Calculated properties

formula & case & functional & remark & total ionisation cross section σ$_{ion}$ for 8 eV electrons [Å²] & total ionisation cross section σ$_{ion}$ for 10 eV electrons [Å²] & total ionisation cross section σ$_{ion}$ for 12 eV electrons [Å²] & total ionisation cross section σ$_{ion}$ for 15 eV electrons [Å²] & total ionisation cross section σ$_{ion}$ for 20 eV electrons [Å²] & total ionisation cross section σ$_{ion}$ for 30 eV electrons [Å²] \\
\hline
gaseous Zn(Me-amd) & name: (N,N'-dimethylacetamidinato)zinc & binary-encounter-Bethe (BEB) theory on G0W0 levels//ωB97X-D3(BJ) & not checked against measurements & 0.252 & 0.998 & 1.94 & 3.69 & 7.41 & 12.8 \\
gaseous Mo(NH2)2 & name: diamidomolybdenum & binary-encounter-Bethe (BEB) theory on G0W0 levels//ωB97X-D3(BJ) & not checked against measurements & 0.0946 & 0.856 & 2.06 & 3.86 & 6.56 & 9.86 \\
gaseous VMe & name: methylvanadium & binary-encounter-Bethe (BEB) theory on G0W0 levels//ωB97X-D3(BJ) & not checked against measurements & 0.204 & 0.905 & 1.73 & 3.08 & 4.99 & 7.26 \\
gaseous Ta(NtBu)(NEtMe)2 & name: (tert-butylimido)bis(ethylmethylamido)tantalum & binary-encounter-Bethe (BEB) theory on G0W0 levels//ωB97X-D3(BJ) & not checked against measurements & 0.326 & 1.77 & 3.59 & 8.28 & 18.0 & 31.6 \\